DFT results

## Ba3Ca (P4/mmm)
PET-OMAD-S (machine-learned potential) results
energy of formation: 0.01 eV/atom

## MgHg$_{4}$SeTe$_{4}$ (Imm2, orthorhombic)
MACE-MPA-0 (machine-learned potential) results
energy of formation: -0.35 eV/atom

## ZnPb$_{3}$Se$_{4}$ (Pm-3m, cubic)
hybrid DFT (HSE06) results
energy of formation: -0.47 eV/atom

## CsBiN (C2/m, monoclinic)
DFT-LDA results
remark: doubtful: it includes the strain energy of another functional's geometry
energy of formation: -0.33 eV/atom